Calculated properties

In-Ga-O in the amorphous phase (In:Ga at. ratio 3:1), In atom (bonded to 5 O; 3.89 Å from the defect) at interstitial H (charge -1; as a hydroxyl; nearest metals Ga at 2.3 Å, In at 2.4 Å, Ga at 2.6 Å, In at 2.6 Å and In at 3.4 Å)
functional: HSE06 on r2SCAN geometries
remark: such values missed their lab check, which had only other elements; a learned potential made the glass; it may ionize in a larger cell; metals trap two of the electrons, and in HSE06 such forms are almost never as stable as charge +1
quadrupole coupling C_Q of ¹¹⁵In: -118 MHz

fully OH-capped 4H-SiC(0001) surface, one OH per topmost Si, ordered monolayer of the silanetriol C11H26O3Si (O-H* + R-Si(OH)3 → O-Si(OH)2R* + H2O, R = undecyl), 4.88 molecules per nm², 2 per cell
functional: optB88-vdW on rev-vdW-DF2 geometries
remark: not checked against measurements; on the hexagonally stacked one of this polytype's two terraces; the silanes aren't cross-linked
reaction energy per molecule (from the uncoated surface and the gas, negative if favourable): -1.14 eV

otherwise hydrogen-covered silicon (110) face, band of the Si-H stretch of SiH bonded to three Si (2 modes per cell) at the reacting site after the step SiHCl3(g) → SiHCl2* + Cl* (at two bonded surface atoms (bare Ge and bare Ge)), 1.3 nm² cell
functional: rev-vdW-DF2
remark: not checked against measurements; the product may have lower forms
infrared intensity (per cell, field normal to the surface): 6.8 km/mol

uncovered, distorted (100) face of TaN in its cubic phase, C atom (bonded to 3 H and C; one of 4 alike) of intact adsorbed Zr(NEtMe)4, coverage 0.65 per nm²
functional: RPBE ΔSCF on r2SCAN+rVV10 geometries
remark: its lab check passed, but had no case like this; the thin slab distorts; the surface is metastable, as it has a lower form; the slab is probably too thin, so it may be 0.4 eV off; the hole is probably overscreened in this small cell; a charge-transfer final state, so the main line may lie higher
core-level C 1s binding energy (from the Fermi level, calibrated to one measured line): 286.27 eV

Ni substitution at W paired with a neighbouring H adatom, free-standing 2D 2H-WS2
functional: r2SCAN+rVV10
most stable charge with Fermi level in mid gap: 0.00 e

AlN(10-10) passivated with one NH2 group on every outermost Al and one H atom on every outermost N, band of the symmetric N-H stretch of NH2 bonded to Hf (2 modes per cell) at the reacting site after the step N-H* + N-Hf(NH2)3* → (N)2Hf(NH2)2* + NH3 (earlier: HfCl4 binds at N-H and loses Cl as HCl, then NH3 replaces the grafted group's Cl with NH2, releasing HCl (three times)), 0.9 nm² cell
functional: rev-vdW-DF2
remark: the product may have lower forms
harmonic wavenumber (intensity-weighted mean): 3372 cm-1

α-cristobalite SiO2(101) with 2.4 OSiMe3 and 2.4 OH per nm², C atom (bonded to 3 H and Al) of intact adsorbed AlMeCl2, coverage 0.61 per nm²
functional: r2SCAN ΔSCF on r2SCAN+rVV10 geometries
remark: its lab check passed, but had no case like this; one of several forms of this termination
core-level C 1s binding energy (from the vacuum level of the adsorbate-free surface, calibrated to one measured line): 288.32 eV

MgO (space group Fm-3m), vacancy of O, net spin 1 μB at charge +1 and 0 μB at charge 0
functional: HSE06 hybrid DFT
remark: such barriers missed their lab check, and real ones can be far lower
classical capture barrier from the configuration-coordinate curves (electron capture at charge +1): 0.57 eV
Marcus capture barrier (electron capture at charge +1): 0.50 eV
classical capture barrier from the configuration-coordinate curves (hole capture at charge 0): 1.39 eV
Marcus capture barrier (hole capture at charge 0): 1.35 eV

the gas-phase oxidative addition Ru(C6H6) + HF → RuH(C6H6)F
functional: PW6B95-D3(BJ) on a saddle from the learned potential OrbMol-v2
remark: not checked against measurements; DFT didn't confirm this saddle
transition-state electronic energy relative to the separated reactants (singlet path): 42.8 kJ/mol

amorphous InGaZnO_x (In/Ga/Zn molar ratio 2/1/3), O atom (bonded to 1 In, 1 Ga and 2 Zn; 3.23 Å from the defect) at interstitial H (charge -1; as a hydroxyl; nearest metals Zn at 2.4 Å, Ga at 2.5 Å, Ga at 2.5 Å, Ga at 2.6 Å and Zn at 3.3 Å)
functional: LAK on r2SCAN geometries
remark: such values missed their lab check; a learned potential made the glass; metals trap two of the electrons, and in HSE06 such forms are almost never as stable as charge +1; includes a lasting rearrangement of the glass
quadrupole coupling C_Q of ¹⁷O: -3.56 MHz

bare rutile TiO2(110), ordered monolayer of the phosphonic acid C12H24F3O3P (R-PO(OH)2 → RPO3H* + H*, R = 12,12,12-trifluorododecyl, H* on a surface anion)
functional: r2SCAN+rVV10 on rev-vdW-DF2 geometries
remark: this kind of calculation missed its lab check; sensitive to the slab's thickness; at one density or more, not every molecule is bonded to the surface; at one density or more, protons moved, so the layer isn't quite the equation's product
packing density with the lowest energy per molecule (out of 2.61, 3.49 and 3.92): 2.61 molecules/nm²

Ti5Si3 (space group P63/mcm), Ar trapped at a vacancy of Si
functional: PBEsol on rescaled r2SCAN geometries
remark: not checked against measurements
log10 of the vacancies per host atom needed to trap half of the Ar (100 °C): -12.6
log10 of the vacancies per host atom needed to trap half of the Ar (400 °C): -7.6
log10 of the vacancies per host atom needed to trap half of the Ar (800 °C): -5.4

reaction MoH2Cp2* + O* → MoH2(Cp)* + cyclo[CH(O)CHCHCHCH]* on Mo(110)
functional: optB88-vdW//rev-vdW-DF2
remark: this method puts whole depositions too far uphill; an adsorbate's ring lies on the surface, and has nearly left its metal
reaction energy (each species adsorbed separately): 1.26 eV

wurtzite zinc oxide (space group P63mc), (Mg_Zn + Si_Zn) complex, charge +2, Cs symmetry, local vibrational mode: the 7th highest of 9 found about its light atoms, in a phonon gap
functional: r2SCAN meta-GGA
remark: its lab check passed, but had no case like this; further local modes may be missing
harmonic wavenumber: 322 cm-1
harmonic wavenumber (²⁶Mg in place of ²⁴Mg at the defect's Mg): 319 cm-1

hexagonal La2O3 (space group P-3m1), Sn on La's site, net spin 1 μB at charge -2 and 0 μB at charge -3
functional: DD-r2SCAN
remark: one charge is never the lowest (negative U); the same atoms are lower as another defect; such values missed their lab check
vertical emission energy if radiative (electron capture at charge -2): 0.25 eV
vertical photoionization energy (electron release from charge -3): 2.21 eV

the reaction TiCpCl3* → TiCl3* + (Cp)* on Si-terminated C54-TiSi2(111) precovered with 3.7 N(CH3)2 per nm², 1.36 nm² cell
functional: harmonic transition-state theory on optB88-vdW//rev-vdW-DF2
remark: the same calculation in rev-vdW-DF2 missed its lab check on clean surfaces' barriers; the surface itself rearranges; the layer rearranges into a higher form than its reference, and a lower one may exist; a lower path may have been missed; only an estimate, as no saddle converged; may be too fast, as any rise to the separated fragments isn't counted
log10 of the forward rate constant in s⁻¹ (200 °C): -20.3
log10 of the forward rate constant in s⁻¹ (300 °C): -14.5
log10 of the forward rate constant in s⁻¹ (400 °C): -10.5
log10 of the reaction probability per collision from the gas (300 °C, if the layer doesn't block it): -24.1